Calculated properties

Crystal	Symmetry	Functional	Result
chalcopyrite silver aluminum disulfide	I$\bar{4}$2d	r2SCAN	net magnetic moment 0.0 μB per atom
Br$_{6}$Rb$_{2}$Zr	Fm$\bar{3}$m	r²SCAN+rVV10	formation energy -1.9 eV per atom